Computed values

When an O atom (bonded to 3 In and 1 Ga; to 2 In and 2 Ga without the defect; 4.00 Å from the defect) at an O vacancy with one H 3.2 Å away (charge -1; as H on metal; the missing O was bonded to 1 In and 2 Ga; the metals nearest to the vacant site are In at 1.7 Å, Ga at 1.7 Å, Ga at 2.2 Å, Ga at 2.6 Å and Ga at 3.5 Å) in amorphous In-Ga oxide (In:Ga = 1:1) is calculated with LAK on r2SCAN geometries (remark: such values missed their lab check; a learned potential made the glass; metals trap two of the electrons, and in HSE06 such forms are almost never as stable as charge +1; includes a lasting rearrangement of the glass), the quadrupole coupling C_Q of ¹⁷O is 1.89 MHz.
When an O atom (bonded to 2 In and 2 Ga; 2.87 Å from the defect) at an O vacancy with one H 4.0 Å away (charge +1; as H on metal; the missing O was bonded to 1 In and 2 Zn; the metals nearest to the vacant site are Zn at 1.8 Å, In at 2.2 Å, Zn at 2.3 Å, In at 2.8 Å and Ga at 3.1 Å) in amorphous InGaZnO4 quenched at 270 K/ps is calculated with DFT-r2SCAN (remark: such values missed their lab check; a learned potential made the glass; includes a lasting rearrangement of the glass), the quadrupole coupling C_Q of ¹⁷O is 3.64 MHz and the field-gradient asymmetry η is 0.15.